Sr2Pd4Sn3As in P-4m2, neutral Sn vacancy (4-fold site), 30-atom cell, from the pure elements by GGA-PBEsol -> formation energy 0.9 eV
Zr4Se3Te5 in Pm, sheet, 1 layer by rVV10 -> formation energy -0.9 eV/atom
potassium silver gold telluride (K2AgAuTe2) in No. 187, (11-20) surface plane, film 9.4 angstroms in thickness by HSE -> ionization potential 5.1 eV
filled skutterudite BaGe12Pt4, Al atom occupying a Ge lattice site, Al doping level: 4.17% by r²SCAN -> density of states within about 0.4 eV of the Fermi level 0.464 states/eV per atom
6R-TaSe2 in R3m by LDA -> density of states within about 0.4 eV of the Fermi level 0.534 states/eV per atom
magnesium titanium carbide (MgTi2C) in No. 160 by GGA-PBEsol -> density of states within about 0.2 eV of the Fermi level 0.693 states/eV per atom, mean Fermi velocity 2.698 10⁵ m/s, shear modulus (Hill average) 35.61 GPa, Young's modulus (Hill average) 95.64 GPa, elastic constant C11 229.5 GPa, elastic constant C12 77.70 GPa
intermetallic TiMo7 in No. 123, neutral antisite Mo on the Ti sublattice, Ti-rich limit, 32-atom supercell by SG4 (remark: doubtful: it includes the strain energy of another functional's geometry) -> formation energy 0.6 eV
Pd3AuCu in C2/c, (001) surface, 8.9 Å film by SevenNet-0 (machine-learned potential) -> surface energy 1.2 J/m2